Relaxed structures from a DFT study of Mg on Ga's site at the P core of the 30° Shockley partial in GaP (F-43m)

They can include metastable forms and reference structures, such as a clean host or a free molecule. Learned potentials proposed many of the starting structures, and made any amorphous part.

The defect in the dipole's cell (Ga287MgP288, charge -3), relaxed in r2SCAN:
576
Lattice="20.6184 -18.908 0.9328 19.5518 18.908 -0.8187 0 0 15.4207" pbc="T T T"
P 12.013 9.04 -0.341
Ga 27.626 9.843 -0.273
P 16.537 5.897 -0.177
Ga 25.443 6.681 -0.195
P 18.741 9.034 -0.154
P 25.415 9.034 -0.198
Ga 14.255 9.82 -0.222
P 14.281 12.188 -0.195
Ga 16.596 3.538 -0.117
Ga 23.287 3.535 -0.093
P 23.226 5.892 -0.144
Ga 18.765 6.676 -0.144
Ga 20.969 9.82 -0.146
P 20.971 12.175 -0.108
Ga 16.524 12.969 -0.121
Ga 23.195 12.967 -0.132
P 23.216 15.314 -0.055
P 16.58 15.329 -0.036
Ga 18.823 16.131 -0.006
P 12.517 -0.447 0.058
Ga 12.495 -2.812 0.234
Ga 25.822 -2.747 0.228
P 28.166 -6.669 0.391
Ga 10.328 -6.074 0.412
P 10.359 -3.776 0.398
P 30.421 -3.446 0.389
Ga 30.405 -5.835 0.482
P 8.074 -6.732 0.578
Ga 5.874 -2.769 0.699
Ga 32.69 -2.7 0.83
P 5.984 -0.456 0.98
Ga 3.843 0.371 0.975
P 39.6 -0.409 1.075
Ga 37.414 0.397 1.127
P 32.861 -0.353 1.233
P 4.09 2.745 1.2
Ga 6.384 3.487 1.335
Ga 33.163 3.604 1.445
P 6.396 5.879 1.355
P 9.313 -0.637 1.502
P 33.202 5.952 1.477
Ga 8.644 6.653 1.514
P 10.992 2.681 1.645
P 30.95 2.888 1.61
Ga 28.76 6.734 1.61
P 28.749 9.073 1.629
Ga 10.892 9.859 1.56
Ga 13.205 3.519 1.73
P 13.166 5.891 1.659
P 26.56 5.903 1.724
Ga 15.398 6.675 1.736
P 15.386 9.041 1.718
Ga 24.309 9.83 1.74
P 17.733 2.75 1.833
P 24.405 2.749 1.839
Ga 19.95 3.535 1.845
Ga 26.613 3.544 1.777
P 19.89 5.893 1.791
Ga 22.112 6.68 1.784
P 22.086 9.036 1.777
Ga 17.621 9.822 1.772
P 17.634 12.183 1.808
P 24.309 12.181 1.775
Ga 19.866 12.972 1.829
P 28.881 -0.389 1.882
Ga 11.363 0.329 1.923
Ga 24.532 0.39 1.936
P 19.907 15.33 1.912
Ga 22.138 16.138 1.897
P 15.697 -0.402 1.981
P 22.323 -0.403 1.971
Ga 17.886 0.392 1.965
P 18.004 -16.141 2.13
Ga 20.236 -15.349 2.108
P 20.234 -3.544 2.1
Ga 15.787 -2.761 2.101
Ga 22.455 -2.76 2.107
P 20.298 -12.984 2.175
Ga 15.867 -12.182 2.223
Ga 22.537 -12.205 2.196
P 15.87 -9.826 2.24
P 22.552 -9.838 2.211
Ga 18.091 -9.044 2.202
P 18.069 -6.686 2.178
P 24.777 -6.692 2.225
Ga 13.623 -5.926 2.231
Ga 20.291 -5.903 2.169
P 13.594 -3.573 2.172
P 26.969 -3.536 2.198
Ga 29.201 -2.708 2.24
Ga 30.934 0.63 2.243
Ga 11.433 -9.098 2.346
Ga 24.79 -9.059 2.263
P 11.43 -6.769 2.346
Ga 27.013 -5.899 2.293
Ga 9.232 -2.889 2.255
P 29.28 -9.865 2.396
P 31.53 -6.665 2.444
Ga 6.974 -5.911 2.529
P 6.983 -3.571 2.595
Ga 33.782 -5.91 2.655
P 33.832 -3.547 2.739
Ga 36.099 -2.777 2.835
P 2.684 -0.406 2.873
Ga 0.509 0.398 2.921
P 36.321 -0.418 3.041
Mg 7.463 0.213 3.047
Ga 34.135 0.362 3.134
P 7.549 2.734 3.26
P 34.244 2.753 3.33
Ga 32.099 6.728 3.426
Ga 9.78 3.473 3.505
Ga 29.885 3.702 3.55
P 9.8 5.866 3.464
P 29.859 6.023 3.54
P 12.023 9.06 3.513
Ga 12.022 6.681 3.562
Ga 14.261 9.836 3.635
Ga 27.636 9.848 3.575
P 14.365 2.745 3.694
P 27.726 2.761 3.698
Ga 16.587 3.532 3.74
P 16.533 5.894 3.679
P 23.231 5.894 3.71
Ga 18.761 6.675 3.712
Ga 25.448 6.691 3.657
P 18.741 9.034 3.701
P 25.421 9.043 3.656
Ga 20.969 9.821 3.708
P 14.279 12.203 3.663
P 20.974 12.177 3.744
Ga 16.522 12.976 3.74
Ga 23.199 12.974 3.716
Ga 27.798 0.378 3.826
P 21.075 2.747 3.784
Ga 23.287 3.536 3.761
P 16.571 15.335 3.832
P 23.226 15.321 3.792
P 12.354 -0.423 3.929
P 19 -0.399 3.906
P 25.603 -0.403 3.903
Ga 14.536 0.387 3.874
Ga 21.203 0.388 3.889
Ga 18.813 16.135 3.857
P 21.331 -16.141 4.028
P 16.899 -3.545 4.04
Ga 19.108 -2.757 4.016
Ga 23.591 -15.363 4.054
Ga 16.902 -15.349 4.074
P 16.963 -12.984 4.136
P 23.648 -12.991 4.123
Ga 19.189 -12.198 4.109
P 19.202 -9.834 4.129
Ga 21.432 -9.053 4.134
P 21.412 -6.69 4.107
Ga 16.95 -5.901 4.105
Ga 23.643 -5.91 4.136
P 23.586 -3.549 4.059
Ga 12.454 -2.779 4.08
Ga 25.814 -2.755 4.093
Ga 25.902 -12.225 4.204
P 25.919 -9.845 4.203
Ga 14.759 -9.044 4.177
P 14.738 -6.692 4.159
P 28.17 -6.669 4.246
P 10.277 -3.614 4.223
P 30.436 -3.444 4.24
P 12.547 -9.84 4.264
Ga 28.162 -9.054 4.301
Ga 10.3 -5.948 4.256
Ga 30.41 -5.835 4.336
P 8.079 -6.719 4.424
Ga 5.88 -2.732 4.591
Ga 32.726 -2.733 4.673
Ga 31.002 0.627 4.724
Ga 3.778 0.389 4.833
P 5.892 -0.418 4.861
P 39.564 -0.404 4.955
Ga 37.371 0.395 5.014
P 4.082 2.757 5.043
P 33.048 -0.412 5.08
Ga 6.385 3.505 5.132
P 6.394 5.89 5.215
Ga 33.184 3.61 5.28
P 33.211 5.956 5.332
P 30.986 2.872 5.427
Ga 8.648 6.65 5.359
Ga 10.892 9.86 5.416
P 9.01 -0.528 5.482
P 10.974 2.694 5.489
P 13.162 5.889 5.514
Ga 28.757 6.75 5.491
P 28.745 9.089 5.494
Ga 13.19 3.515 5.589
Ga 26.605 3.551 5.613
P 19.888 5.891 5.646
P 26.558 5.911 5.58
Ga 15.394 6.674 5.592
Ga 22.11 6.678 5.638
P 15.386 9.04 5.572
P 22.084 9.034 5.631
Ga 17.622 9.82 5.626
Ga 24.306 9.826 5.594
P 24.302 12.176 5.627
P 29.059 -0.34 5.728
P 17.727 2.749 5.688
P 24.399 2.751 5.695
Ga 19.946 3.532 5.701
P 17.638 12.18 5.661
Ga 19.871 12.973 5.681
Ga 22.146 16.142 5.742
P 15.657 -0.398 5.823
P 22.301 -0.404 5.84
Ga 11.121 0.328 5.812
Ga 17.858 0.391 5.811
Ga 24.501 0.391 5.815
P 19.915 15.33 5.763
P 17.993 -16.142 5.989
Ga 20.227 -15.349 5.963
P 20.296 -12.984 6.03
Ga 22.536 -12.202 6.048
P 18.067 -6.684 6.037
Ga 20.288 -5.904 6.027
P 13.564 -3.551 6.02
P 20.229 -3.545 5.96
Ga 15.763 -2.755 5.953
Ga 22.449 -2.762 5.966
Ga 15.872 -12.177 6.077
P 15.872 -9.822 6.098
P 22.554 -9.835 6.065
Ga 24.794 -9.054 6.115
Ga 18.092 -9.042 6.059
P 24.786 -6.685 6.079
Ga 13.609 -5.904 6.084
Ga 27.024 -5.888 6.146
P 26.993 -3.519 6.051
Ga 9.151 -2.749 6.149
Ga 29.23 -2.677 6.089
Ga 11.421 -9.056 6.195
P 11.405 -6.714 6.181
P 29.282 -9.867 6.253
P 31.528 -6.663 6.303
Ga 6.969 -5.932 6.376
P 6.972 -3.603 6.449
Ga 33.779 -5.908 6.521
P 33.821 -3.544 6.619
Ga 36.084 -2.765 6.703
P 2.663 -0.402 6.738
Ga 7.213 0.303 6.742
Ga 0.501 0.403 6.787
P 36.255 -0.401 6.939
Ga 34.05 0.42 7.054
P 7.491 2.684 7.084
P 34.233 2.785 7.196
P 9.773 5.832 7.321
Ga 32.092 6.732 7.276
Ga 9.765 3.426 7.353
Ga 29.892 3.598 7.384
P 29.875 5.954 7.384
Ga 12.005 6.659 7.415
P 12.015 9.044 7.369
Ga 27.629 9.86 7.432
P 14.358 2.744 7.548
P 27.708 2.777 7.542
P 16.532 5.894 7.535
Ga 25.443 6.687 7.514
P 25.418 9.042 7.511
Ga 14.257 9.823 7.489
P 14.283 12.19 7.517
Ga 27.875 0.424 7.619
P 21.071 2.745 7.641
Ga 16.579 3.531 7.596
Ga 23.285 3.536 7.618
P 23.226 5.894 7.567
Ga 18.761 6.675 7.567
P 18.743 9.036 7.557
Ga 20.971 9.825 7.563
P 20.979 12.183 7.599
Ga 16.526 12.97 7.591
Ga 23.206 12.982 7.569
P 23.238 15.336 7.646
P 25.664 -0.392 7.727
Ga 14.497 0.382 7.722
Ga 21.176 0.386 7.749
P 16.583 15.33 7.679
Ga 18.827 16.131 7.709
P 12.309 -0.407 7.772
P 18.967 -0.399 7.762
P 21.331 -16.137 7.881
Ga 23.589 -15.352 7.894
Ga 16.903 -15.346 7.935
P 16.88 -3.541 7.894
P 23.596 -3.545 7.91
Ga 12.423 -2.758 7.937
Ga 19.093 -2.757 7.871
Ga 25.825 -2.746 7.939
P 16.965 -12.982 7.992
P 23.646 -12.983 7.979
Ga 19.191 -12.198 7.965
P 19.206 -9.834 7.983
Ga 21.436 -9.053 7.988
Ga 14.75 -9.039 8.031
P 14.723 -6.685 8.012
P 21.418 -6.69 7.961
Ga 16.939 -5.898 7.96
Ga 23.649 -5.907 7.989
Ga 25.898 -12.212 8.053
P 12.532 -9.824 8.112
P 25.917 -9.838 8.06
P 28.167 -6.67 8.103
Ga 10.287 -5.916 8.11
P 10.245 -3.584 8.079
P 30.422 -3.447 8.101
Ga 28.162 -9.054 8.154
Ga 30.406 -5.836 8.194
P 8.074 -6.713 8.28
Ga 5.911 -2.755 8.414
Ga 32.69 -2.701 8.542
P 6.008 -0.401 8.649
Ga 3.834 0.389 8.648
P 39.592 -0.41 8.818
P 32.86 -0.355 8.946
Ga 37.408 0.397 8.857
P 4.071 2.758 8.891
Ga 6.355 3.505 8.978
P 6.391 5.887 9.059
Ga 33.164 3.603 9.154
P 33.204 5.951 9.183
Ga 8.645 6.646 9.215
P 10.971 2.688 9.35
P 30.951 2.889 9.32
Ga 28.762 6.742 9.318
P 28.746 9.083 9.335
Ga 10.892 9.855 9.271
Ga 13.188 3.515 9.442
P 13.158 5.887 9.37
P 26.562 5.908 9.433
Ga 15.392 6.673 9.448
P 15.385 9.039 9.429
Ga 24.304 9.824 9.449
P 9.069 -0.539 9.525
P 17.719 2.747 9.543
P 24.406 2.75 9.548
Ga 26.614 3.547 9.486
P 19.884 5.889 9.502
Ga 22.107 6.676 9.494
P 22.082 9.033 9.487
Ga 17.621 9.822 9.482
P 17.639 12.184 9.519
P 24.299 12.175 9.482
Ga 19.874 12.975 9.538
P 28.882 -0.39 9.592
Ga 24.533 0.391 9.643
Ga 19.94 3.529 9.556
P 19.925 15.335 9.623
Ga 22.163 16.139 9.603
P 15.614 -0.397 9.688
P 22.325 -0.403 9.674
Ga 11.158 0.334 9.708
Ga 17.827 0.388 9.671
P 18.004 -16.142 9.843
Ga 20.235 -15.347 9.819
P 20.234 -3.546 9.806
Ga 15.747 -2.753 9.811
Ga 22.454 -2.761 9.815
P 20.298 -12.984 9.888
Ga 15.868 -12.181 9.931
Ga 22.536 -12.203 9.906
P 15.871 -9.826 9.945
P 22.553 -9.837 9.923
Ga 18.092 -9.045 9.91
P 18.069 -6.687 9.884
P 24.778 -6.691 9.936
Ga 13.599 -5.897 9.941
Ga 20.291 -5.905 9.877
P 13.542 -3.543 9.876
P 26.971 -3.536 9.909
Ga 24.79 -9.056 9.973
Ga 11.413 -9.036 10.049
P 11.386 -6.685 10.046
Ga 27.014 -5.9 10.003
Ga 9.159 -2.764 10.044
Ga 29.201 -2.709 9.95
Ga 30.933 0.631 9.954
P 29.28 -9.871 10.108
P 31.53 -6.668 10.156
Ga 6.964 -5.938 10.23
P 6.975 -3.606 10.301
Ga 33.782 -5.913 10.366
P 33.832 -3.549 10.452
Ga 36.099 -2.779 10.547
P 2.747 -0.402 10.59
Ga 0.549 0.396 10.645
Ga 7.248 0.362 10.586
P 36.315 -0.42 10.762
Ga 34.13 0.362 10.85
P 7.479 2.72 10.933
P 34.245 2.752 11.04
Ga 32.097 6.733 11.122
Ga 9.763 3.432 11.203
P 9.772 5.833 11.181
P 29.859 6.025 11.247
P 12.014 9.042 11.226
Ga 29.885 3.703 11.258
Ga 12.006 6.656 11.273
Ga 14.255 9.825 11.345
Ga 27.637 9.841 11.286
P 14.351 2.736 11.405
P 27.726 2.761 11.406
P 16.527 5.888 11.39
P 23.23 5.893 11.419
Ga 18.757 6.672 11.423
Ga 25.447 6.689 11.366
P 18.741 9.033 11.411
P 25.419 9.042 11.365
Ga 20.97 9.823 11.419
P 14.277 12.195 11.373
Ga 16.522 12.972 11.449
Ga 23.209 12.976 11.429
Ga 27.797 0.378 11.534
P 21.074 2.745 11.491
Ga 16.578 3.525 11.453
Ga 23.287 3.534 11.469
P 20.98 12.182 11.455
P 16.575 15.333 11.541
P 23.248 15.333 11.51
P 18.998 -0.401 11.589
P 25.603 -0.403 11.609
Ga 14.48 0.377 11.616
Ga 21.202 0.387 11.586
Ga 18.821 16.132 11.564
P 21.337 -16.141 11.739
P 16.894 -3.547 11.733
Ga 19.104 -2.759 11.718
P 12.268 -0.421 11.698
Ga 23.591 -15.359 11.758
Ga 16.904 -15.35 11.786
P 16.964 -12.985 11.845
P 23.648 -12.99 11.836
Ga 19.19 -12.199 11.821
P 19.203 -9.835 11.838
Ga 21.432 -9.054 11.845
P 21.413 -6.691 11.816
Ga 16.948 -5.903 11.807
Ga 23.643 -5.91 11.846
P 23.587 -3.55 11.766
Ga 12.43 -2.771 11.816
Ga 25.814 -2.754 11.801
Ga 25.898 -12.22 11.908
P 12.543 -9.833 11.946
P 25.918 -9.843 11.913
Ga 14.758 -9.043 11.878
P 14.734 -6.692 11.852
Ga 28.162 -9.056 12.011
P 28.169 -6.671 11.957
Ga 10.275 -5.909 11.999
Ga 30.409 -5.836 12.046
P 10.231 -3.554 11.996
P 30.434 -3.445 11.951
P 8.07 -6.726 12.136
Ga 5.932 -2.786 12.273
Ga 32.724 -2.734 12.384
Ga 30.997 0.629 12.434
P 6.105 -0.426 12.482
Ga 3.901 0.385 12.528
P 39.581 -0.407 12.663
Ga 37.382 0.396 12.724
P 33.04 -0.412 12.793
P 4.086 2.756 12.753
Ga 6.358 3.518 12.853
P 6.393 5.894 12.918
Ga 33.183 3.611 12.985
P 33.209 5.957 13.031
P 30.984 2.874 13.136
Ga 8.646 6.648 13.076
Ga 10.891 9.856 13.127
P 10.944 2.663 13.217
P 13.149 5.87 13.228
Ga 28.755 6.743 13.201
P 28.745 9.081 13.205
Ga 13.184 3.493 13.301
Ga 26.605 3.549 13.322
P 26.556 5.908 13.289
Ga 15.387 6.663 13.303
Ga 22.11 6.675 13.346
P 15.381 9.031 13.282
P 22.081 9.03 13.342
Ga 17.618 9.816 13.336
Ga 24.303 9.816 13.305
P 24.294 12.165 13.344
P 29.055 -0.34 13.438
P 17.734 2.748 13.395
P 24.399 2.749 13.403
Ga 19.951 3.532 13.409
P 19.889 5.89 13.355
P 17.638 12.177 13.371
Ga 19.872 12.971 13.392
P 15.707 -0.408 13.504
P 22.302 -0.405 13.54
Ga 17.894 0.39 13.503
Ga 24.501 0.39 13.521
P 19.92 15.33 13.472
Ga 22.154 16.137 13.459
P 17.999 -16.142 13.7
Ga 20.236 -15.351 13.678
P 20.298 -12.985 13.742
P 18.067 -6.686 13.74
Ga 20.289 -5.904 13.733
P 13.587 -3.576 13.716
P 20.23 -3.546 13.661
Ga 15.782 -2.765 13.657
Ga 22.45 -2.762 13.672
Ga 11.187 0.33 13.679
Ga 15.871 -12.178 13.784
Ga 22.537 -12.205 13.764
P 15.871 -9.824 13.8
P 22.554 -9.837 13.778
Ga 24.793 -9.056 13.828
Ga 18.092 -9.043 13.766
P 24.785 -6.686 13.79
Ga 13.621 -5.927 13.788
P 26.991 -3.519 13.761
Ga 29.228 -2.677 13.798
Ga 11.428 -9.089 13.888
P 11.422 -6.756 13.868
Ga 27.023 -5.888 13.856
P 29.28 -9.87 13.965
P 31.527 -6.667 14.013
Ga 9.178 -2.914 14.026
Ga 6.963 -5.966 14.09
Ga 33.778 -5.91 14.23
P 6.959 -3.636 14.176
P 33.82 -3.545 14.328
Ga 36.083 -2.766 14.409
P 2.739 -0.405 14.425
Ga 7.068 0.345 14.518
Ga 0.552 0.397 14.473
P 36.252 -0.401 14.641
P 9.2 -0.633 14.691
Ga 34.048 0.424 14.761
P 7.467 2.7 14.796
P 34.231 2.789 14.904
P 9.768 5.828 15.039
Ga 32.096 6.715 14.981
Ga 9.762 3.425 15.084
Ga 29.89 3.595 15.094
P 29.875 5.949 15.095
Ga 12.003 6.654 15.13
Ga 27.871 0.422 15.33
P 14.379 2.742 15.258
P 21.075 2.745 15.35
P 27.706 2.775 15.253
P 25.659 -0.392 15.438
Ga 14.654 0.392 15.426
P 18.99 -0.4 15.463
Ga 21.192 0.386 15.455
P 21.344 -16.141 15.593
Ga 23.603 -15.365 15.629
Ga 16.903 -15.344 15.644
P 16.898 -3.549 15.597
P 23.593 -3.544 15.619
Ga 19.107 -2.758 15.578
P 16.962 -12.98 15.702
P 23.651 -12.993 15.691
Ga 19.19 -12.197 15.676
P 19.203 -9.833 15.693
Ga 14.755 -9.053 15.738
Ga 21.433 -9.052 15.699
P 14.736 -6.7 15.716
P 21.415 -6.688 15.67
Ga 16.948 -5.906 15.667
Ga 23.647 -5.907 15.7
Ga 25.901 -12.221 15.774
P 12.539 -9.847 15.812
P 25.918 -9.843 15.77
Ga 28.16 -9.053 15.866
